Simulation summary

B2 WMo (Pm-3m, #221), (110) slab, top layer WMo, then WMo; r2SCAN meta-GGA; mean of the two principal surface stresses (tension positive) 3.8 N/m
GeSbTe3 (R-3, #148), (10-14) slab, top layer Te, then Te, Sb and Ge; r²SCAN+rVV10; mean of the two principal surface stresses (tension positive) 0.3 N/m
rhenium dioxytrifluoride (P21/c, #14), (001) slab, top layer O, then O and F; r²SCAN+rVV10; mean of the two principal surface stresses (tension positive) 0.0 N/m
Na3VOS3 (Cmc21, #36), (010) slab, top layer Na3S3, then VO; r2SCAN meta-GGA; mean of the two principal surface stresses (tension positive) 0.3 N/m
HfZr3O (Pm-3m), (111) surface, ending in half a plane of O over HfZr3; r2SCAN meta-GGA; mean of the two principal surface stresses (tension positive) 0.9 N/m
TaNi2 (I4/mmm, #139), (101) slab, top layer Ni, then Ta; r2SCAN meta-GGA; mean of the two principal surface stresses (tension positive) 2.5 N/m
NaVSe2 (R-3m, #166), (10-14) slab, top layer Se, then NaV; r2SCAN meta-GGA; mean of the two principal surface stresses (tension positive) 1.1 N/m
Ge2AsTe4 (C2/m, #12), (100) slab, top layer half a layer of As, then 2 Te; r²SCAN+rVV10; mean of the two principal surface stresses (tension positive) 0.1 N/m
tellurium (R-3, #148), (10-11) slab, top layer Te, then Te, Te, Te and Te; r²SCAN+rVV10; mean of the two principal surface stresses (tension positive) 0.0 N/m
TlFe2S2 (Cmcm, #63), (011) slab, top layer S, then S and Tl2Fe4; r2SCAN meta-GGA; mean of the two principal surface stresses (tension positive) 0.3 N/m
Co2FeSi (Fm-3m), (110) surface, ending in Co2FeSi over Co2FeSi; r2SCAN meta-GGA; mean of the two principal surface stresses (tension positive) 3.9 N/m
monoclinic MnC2O4·2H2O, (20-1) slab, top layer 2 H, then O and MnC2O4; r²SCAN+U+rVV10; mean of the two principal surface stresses (tension positive) 0.4 N/m